Simulation summary

According to HSE06-D3(BJ)//r2SCAN+rVV10, (cyclopentadienyl)tris(dimethylamido)hafnium adsorbed on a full inhibitor layer of butyltrihydroxysilane (bound by Si(nBu)(OH)3 + H* → SiC4H11O2* + H2O; 2.8 per nm²), less one molecule per cell, on amorphous SiO2 surface bearing 4.1 OH groups per nm² (1.45 nm² supercell) (remark: not checked against measurements; a better pose may have been missed; one patch of a glass that a learned potential made; the slab has a lower form) has a non-dissociative adsorption energy (negative if bound) of -0.87 eV.
At the rev-vdW-DF2//r2SCAN+rVV10 level, tetrakis(dimethylamido)hafnium adsorbed on a full inhibitor layer of (dimethylamino)trimethylsilane (bound by SiMe3(NMe2) + H* → SiC3H9* + C2H7N; 3.4 per nm²), less one molecule per cell, on amorphous InGaZnO4 surface bearing 6.9 OH groups per nm² (1.16 nm² supercell) (remark: not checked against measurements; one patch of a glass that a learned potential made; the slab has a lower form) shows a non-dissociative adsorption energy (negative if bound) of -0.69 eV.
At the optB88-vdW//r2SCAN+rVV10 level, (cyclopentadienyl)tris(dimethylamido)hafnium adsorbed on a full inhibitor layer of acetylacetone (enol) (bound by Hacac → C5H7O2* + ½ H2; 2.5 per nm²) on clean Ru(0001) (1.57 nm² supercell) (remark: not checked against measurements) shows a non-dissociative adsorption energy (negative if bound) of -1.21 eV.
At the optB88-vdW//r2SCAN+rVV10 level, aniline adsorbed on Mo(110)-(2×1)-O (0.5 ML, threefold hollow sites) (1.12 nm² supercell) (remark: not checked against measurements) shows a non-dissociative adsorption energy (negative if bound) of -1.35 eV.
According to ωB97M-V//r2SCAN+rVV10, Mo(CO)6 adsorbed on a full inhibitor layer of iodoethane (bound by EtI + H* → C2H5* + HI; 4.5 per nm²), less one molecule per cell, on amorphous Al2O3 surface bearing 7.2 OH groups per nm² (1.11 nm² supercell) (remark: not checked against measurements; one patch of a glass that a learned potential made; the slab has a lower form) has a non-dissociative adsorption energy (negative if bound) of -0.65 eV.
At the HSE06-D3(BJ)//r2SCAN+rVV10 level, MoCl5 adsorbed on a full inhibitor layer of aniline (bound by aniline → C6H6N* + H*; 1.7 per nm²) on clean amorphous HfO2 (1.19 nm² supercell) (remark: not checked against measurements; includes a rearrangement of the surface; one patch of a glass that a learned potential made) shows a non-dissociative adsorption energy (negative if bound) of -2.78 eV.
According to optB88-vdW//r2SCAN+rVV10, MoO2Cl2 adsorbed on a full inhibitor layer of (dimethylamino)trimethylsilane (bound by SiMe3(NMe2) → SiC5H14N* + ½ H2; 1.8 per nm²), less one molecule per cell, on clean Pt(111) (1.67 nm² supercell) (remark: not checked against measurements) has a non-dissociative adsorption energy (negative if bound) of -1.18 eV.
According to optB88-vdW//r2SCAN+rVV10, Si2Cl6 adsorbed on bare Cu(111) (0.88 nm² cell) (remark: not checked against measurements; a lower, reacted state exists) has a non-dissociative adsorption energy (negative if bound) of -0.68 eV.
At the rev-vdW-DF2//r2SCAN+rVV10 level, MoCl5 adsorbed on a full inhibitor layer of aniline (bound by aniline + OH* → C6H6N* + H2O; 3.9 per nm²), less one molecule per cell, on amorphous Ta2O5 surface bearing 4.7 OH groups per nm² (1.27 nm² supercell) (remark: not checked against measurements; one patch of a glass that a learned potential made; the adsorbed precursor is ionized, so this holds only at about one per cell; the slab has a lower form) shows a non-dissociative adsorption energy (negative if bound) of -0.83 eV.
According to r2SCAN+rVV10, MoO2Cl2 adsorbed on a full inhibitor layer of benzotriazole (bound by benzotriazole + NH2* → C6H4N3* + NH3; 3.4 per nm²) on a-Si3N4 with 4.3 NH2/nm² and 4.3 NH/nm² (1.16 nm² supercell) (remark: not checked against measurements; one patch of a glass that a learned potential made; the slab has a lower form) has a non-dissociative adsorption energy (negative if bound) of -0.81 eV.
According to optB88-vdW//r2SCAN+rVV10, tetrakis(dimethylamido)hafnium adsorbed on a full inhibitor layer of 1,3-diisopropylimidazol-2-ylidene (bound by IiPr → C9H15N2* + ½ H2; 1.3 per nm²) on clean W(110) (1.48 nm² supercell) (remark: not checked against measurements; the reference layer relaxed to a lower form) has a non-dissociative adsorption energy (negative if bound) of -1.25 eV.
According to r2SCAN+rVV10, H2 adsorbed on amorphous MoO3 with 4.1 OH per nm² (a model of molybdenum's native oxide) (1.46 nm² cell) (remark: not checked against measurements; one patch of a glass that a learned potential made) has a non-dissociative adsorption energy (negative if bound) of -0.12 eV.